{"formula": "Mo(C6H6)2* → Mo(C6H6)* + C6H6* on CO/Mo(110) (CO precoverage = 9.1 nm⁻²)", "case": "1.75 nm² surface supercell", "xc": "optB88-vdW//rev-vdW-DF2", "remark": "the same calculation in rev-vdW-DF2 missed its lab check on clean surfaces' barriers; the barrier may be too high, as the path starts above the reactants' lowest state; the path may rise further; any barrier to entering the layer is left out; only an estimate, as no saddle converged", "ETS − E(gas-phase reactant) [eV]": -1.23}
{"formula": "dissociation of adsorbed CH3CH(CH3)OH into adsorbed CH3CH(CH3)O and H on the Ru(0001) surface precovered with 1.9 MeCp ligands per nm²", "case": "1.59 nm² surface supercell", "xc": "optB88-vdW//rev-vdW-DF2", "remark": "the same calculation in rev-vdW-DF2 missed its lab check on clean surfaces' barriers; any barrier to entering the layer is left out", "ETS − E(gas-phase reactant) [eV]": -0.28}